Calculated properties

Rb4HCl2F [P2/m] was studied in r2SCAN+SOC, where its valence spin splitting equals 0.00 meV, its valence spin splitting coefficient α equals 0.00 eV Å, its conduction spin splitting equals 0.00 meV and its conduction spin splitting coefficient α equals 0.00 eV Å.
FeRh2Ir [Cm] was studied in r²SCAN, where its mean Bader basin volume (Fe) equals 10.0 Å³, its mean Bader basin volume (Rh) equals 14.2 Å³ and its mean Bader basin volume (Ir) equals 15.8 Å³.
Within r²SCAN, Ca3Ga2Ge4O14 [C2] is found to have an electrons per atom (filled shells, Ge 4p) of 1.0, a band centre from the valence band top (filled shells, Ge 4p) of -3.93 eV, an electrons per atom (filled shells, O 2p) of 5.1 and a band centre from the valence band top (filled shells, O 2p) of -2.16 eV.
Within r²SCAN, CoIrTe6 [R-3] is found to have a mean interband ε2 from 800 to 2500 nm of 37.
Within r²SCAN, K3Pu2O5F2 [I4/mmm] is found to have a sizes of spin moments (with spin-orbit coupling, Pu) of 2.99 μB.
Within r2SCAN+rVV10, NH4OCN [P4/nmm] is found to have a hole mass (in the ab plane) of 5.0 m_e and a hole mass (along c) of 6.4 m_e.
NbSbF10 [P-1] was studied in HSE06, where its calculated least direct gap equals 7.02 eV, its calculated band gap with spin-orbit coupling equals 7.02 eV and its calculated least direct gap with spin-orbit coupling equals 7.02 eV.
C11H13BrN2O2 [P21] was studied in HSE06, where its calculated least direct gap equals 4.18 eV and its calculated band gap with spin-orbit coupling equals 4.18 eV.
hafnium tin telluride (HfSnTe3) [Pnma] was studied in r2SCAN+rVV10, where its electron effective mass equals 0.47 electron masses.
Within r²SCAN, intermetallic La2RhZn4Ga3 [P-4m2] is found to have a formation energy of -0.55 eV per atom.
intermetallic Co7Rh [P-6m2] was studied in r²SCAN, where its nearest neighbours (Co–Co) equals 2.45 Å and its nearest neighbours (Co–Rh) equals 2.52 Å.
Within r2SCAN+rVV10, sodium silver tin bromide (NaAgSn2Br6) [R3] is found to have a volume of 31.7 Å³ per atom.